DFT results

PW91 gives W2MoSi3Ge3 in C2 a mixing energy relative to W2MoSi6 and W2MoGe6 in the C222 structure of 36.29 meV/atom.